First-principles data

[DFT (PBE)] demicheleite-(I) (bismuth sulfoiodide), neutral vacancy on the Bi sublattice, relative to the pure elements, supercell of 24 atoms (remark: doubtful: it includes the strain energy of another functional's geometry): energy of formation = 2.84 eV
[PET-OMAD-S (machine-learned potential)] Si₈C₇Ge in Pm, neutral vacancy on the C sublattice (site 1 of 7), relative to the pure elements, supercell of 32 atoms: energy of formation = 2.92 eV
[DFT (r2SCAN)] Ge₃SiO₈ in C2/m, neutral vacancy on the Ge sublattice (site 1 of 2), relative to the pure elements, supercell of 48 atoms: energy of formation = 11.96 eV
[DFT-LDA] TaNbN₂ in Pmma, neutral vacancy on the N sublattice (next to 4 Nb and 2 Ta), relative to the pure elements, supercell of 32 atoms (remark: doubtful: it includes the strain energy of another functional's geometry): energy of formation = 4.13 eV
[r²SCAN+rVV10] NbSnS₃Se in P3m1, neutral Nb self-interstitial, relative to the pure elements, supercell of 24 atoms (remark: doubtful: it includes the strain energy of another functional's geometry): energy of formation = 0.09 eV
[MACE-MPA-0 (machine-learned potential)] ScBi₂AlO₆ in R3, neutral vacancy on the O sublattice (next to 1 Al), relative to the pure elements, supercell of 30 atoms: energy of formation = 4.55 eV
[PBE+D3(BJ)] aluminum phosphide (AlP) in I4̄m2, neutral H interstitial defect, -2% biaxial (001) strain, 32-atom supercell, Al-rich conditions (remark: doubtful: it includes the strain energy of another functional's geometry): energy of formation = 2.06 eV
[DFT (PBE)] Ca3PCl3 in Pm-3m, neutral Cl vacancy, 28-atom cell, from the pure elements: energy of formation = 4.44 eV
[PET-OMat-S (machine-learned potential)] HfTiVN₃ in P3m1, neutral Ti on the Hf site, relative to the pure elements, supercell of 24 atoms: energy of formation = 0.04 eV
[DFT (PBEsol)] HfTa2C3 in P-3m1, neutral C vacancy (next to 6 Ta), 24-atom cell, from the pure elements: energy of formation = 0.80 eV
[DFT (PBEsol)] Cd₃BeS₂Se₂ in Cmm2, neutral Be self-interstitial, relative to the pure elements, supercell of 32 atoms: energy of formation = 1.73 eV
[DFT (PBEsol)] Zr5CN4 in C2/m, neutral Zr vacancy (next to 6 N), 30-atom cell, from the pure elements: energy of formation = 3.64 eV
[PET-OMat-S (machine-learned potential)] MnBi₂Te₄ in R3̄m, neutral vacancy on the Mn sublattice, relative to the pure elements, supercell of 28 atoms (remark: doubtful: it includes the strain energy of another functional's geometry): energy of formation = -0.15 eV
[SevenNet-l3i5 (machine-learned potential)] InGa₂Bi₃ in P3m1, neutral vacancy on the In sublattice, relative to the pure elements, supercell of 24 atoms: energy of formation = 0.73 eV
[PBE+D3] Si3GeO8 in C2, neutral Si vacancy (site 2 of 2), 48-atom cell, from the pure elements (remark: doubtful: it includes the strain energy of another functional's geometry): energy of formation = 15.79 eV
[DFT-LDA] SnGe₃Si₂N₈ in Pm, neutral Sn on the Si site (site 2 of 2), relative to the pure elements, supercell of 42 atoms (remark: doubtful: it includes the strain energy of another functional's geometry): energy of formation = 3.76 eV
[PET-OMat-S (machine-learned potential)] Ga4AlP5 in Imm2, neutral Al-on-P antisite (next to 4 Ga), 30-atom cell, from the pure elements: energy of formation = 2.90 eV
[PET-MAD-S 1.6 (machine-learned potential)] GeIn₂Te₄, neutral In on the Ge site in a sheet, relative to the pure elements, supercell of 28 atoms (remark: doubtful: the cell's symmetry or starting geometry may have kept it from a lower structure): energy of formation = -0.94 eV
[vdW-DF-C09] GeSi₂ in Cm, neutral Si on the Ge site (site 3 of 4), Ge-rich limit, 36-atom supercell (remark: doubtful: it includes the strain energy of another functional's geometry): energy of formation = -0.10 eV
[WC] BaCd2CSe in P3m1, neutral O interstitial, under -1% of biaxial strain in the (0001) plane (on the ordered crystal's own axes), 30-atom cell, from the pure elements (remark: doubtful: it includes the strain energy of another functional's geometry): energy of formation = -3.07 eV
[MEAM (force field)] Fe in I4/mmm, neutral Fe vacancy, 32-atom cell, from the pure elements: energy of formation = 1.92 eV [measured: Fe (Im-3m): vacancy formation energy 154 kJ/mol]
[SevenNet-0 (machine-learned potential)] GaAl2PAs2 in P3m1, neutral Ga vacancy, 24-atom cell, from the pure elements: energy of formation = 2.26 eV
[RPBE] SnSi₂Ge₃ in P1, neutral Ge on the Sn site (site 2 of 2), relative to the pure elements, supercell of 24 atoms (remark: doubtful: it includes the strain energy of another functional's geometry): energy of formation = -0.52 eV
[DFT (PBE)] NaLiCu2O4 in P-1, neutral Cu vacancy (site 1 of 2), 24-atom cell, from the pure elements: energy of formation = 4.58 eV